Simulation summary

With r2SCAN ΔSCF on r2SCAN+rVV10 geometries, we obtain for a surface Zr atom (bonded to 6 O, and to F of the adsorbate; 1.3 Å below the adsorbate-free surface's top heavy atom; one of 2 alike) beside reacted SiF4 (split into F3Si (on O and Zr) and F (on Zr)) on bare monoclinic ZrO2(-111) (coverage 0.75 per nm²) (remark: its lab check passed, but had no case like this; other products may be lower; less sure for a transition metal in a compound) a core-level Zr 3d5/2 binding-energy shift (relative to the substrate's own line) of 0.13 eV, an initial-state part of the Zr 3d5/2 shift (relative to the substrate's own line) of -0.01 eV and a final-state (screening) part of the Zr 3d5/2 shift (relative to the substrate's own line) of 0.14 eV.